Simulation summary

Crystal  System  Method  Remark  Result
O vacancy with added H near the interface of SiO2 on 4H-SiC(11-20)  within non-crystalline SiO$_{2}$, 0.6 Å from interface no. 1  TASK  one site in one model; the passivant doesn't stay bonded at the defect; the same calculation in HSE06 missed its lab check  trap energy E$_{T}$ − E$_{V}$ for the +1/-1 transition, with E$_{V}$ of 4H-SiC 1.04 eV
O vacancy near where Al$_{2}$O$_{3}$ meets the (0001) face of 4H-SiC  0.5 Å into the amorphous Al2O3 from interface 2, the C face, (000-1), of 4H-SiC against Al2O3, at a site bonded to 1 Al + 1 C  TASK  one site in one model; a metastable level in HSE06; includes a wider rearrangement of the stack; the carrier is trapped on other atoms nearby; not converged with the cell's size; the same calculation in HSE06 missed its lab check  trap energy E$_{T}$ − E$_{V}$ for the 0/-1 transition, with E$_{V}$ of 4H-SiC 0.95 eV; trap energy E$_{T}$ − E$_{V}$ for the -1/-2 transition, with E$_{V}$ of 4H-SiC 0.66 eV